Computed values

According to RPBE on rescaled r²SCAN geometries, an unsupported (100) film with a thickness of 1.3 nm, made of TiSi (Pnma) (16 atomic layers, both faces Ti-terminated and cut 0.86 Å above the next Si layer) has a density of states at the Fermi level of 0.371 states/(eV atom).